| Compound | Case | Method | Remark | Principal ¹¹¹Cd hyperfine value (smallest in size) [MHz] | Principal ¹¹¹Cd hyperfine value (middle in size) [MHz] | Principal ¹¹¹Cd hyperfine value (largest in size) [MHz] |
|---|---|---|---|---|---|---|
| cubic diamond (carbon) | point defect Cd(C), charge -1, spin 1/2, about C3v symmetry, nucleus: Cd with 12 C at 1.90 to 2.60 Å, part of the defect, 1.94 Å from the atom with the most spin | HSE06 | the isotropic part lacks core polarization | 2.85 | 491 | 491 |